r2SCAN meta-GGA predicts that the (112) surface of Mn2Be in I4/mcm has a WF of 4.28 eV.